Calculated properties

harmonic transition-state theory on optB88-vdW//rev-vdW-DF2 gives the reaction SiH3N(CH3)2* → N(CH3)2* + SiH3* on Si-terminated TaSi2(10-12) precovered with 17.7 Ta per nm² (1.53 nm² cell) (remark: the same calculation in rev-vdW-DF2 missed its lab check on clean surfaces' barriers; the layer has a lower arrangement that the search missed; may be too fast, as any rise to the separated fragments isn't counted; further bonds break past the saddle) a base-10 logarithm of the reactive sticking coefficient at 300 °C of 0.0.
r²SCAN-D4/SMD//B3LYP-D4 gives the aqueous cleavage of the Zn-O bond of Zn(OH)(H2O)2-OZn(OH)(H2O)2 (a cluster model of an oxide of In, Ga, Zn or Sn, such as IGZO or ITO) by HF with H3O⁺ (microsolvated by 3 additional H2O, c(preassociated etchant) = 1 mol/L, entering ligand first adds to the metal center) (remark: this method missed its lab check; the metal has fewer neighbors than in many solids, so may react far more easily than its film; the metal may hold too few waters; ωB97M-V's barriers on metals are below measured ones; forms with a further bridge, which can be much lower, were left out) a ΔG‡(25 °C, largest rise from reactants or any earlier minimum) of 32.5 kJ mol⁻¹ and a log10(k_Eyring/s⁻¹) per bond at 25 °C with 1 mol/L pre-associated etchant of 7.1.